Calculated properties

crystal  system  method  remark  isotropic ⁶³Cu HFCC [MHz]
ZnO  Li replacing Zn adjacent to Cu replacing Zn, charge -1, spin 1/2, about Cs symmetry, nucleus: Cu with 4 O at 1.86 to 2.02 Å, part of the defect and with the most spin  r2SCAN on HSE06 geometries  transition-metal guests' couplings missed their lab check; much of the isotropic part may be the PAW potential's error; the orbital term is left out, and may be large  -161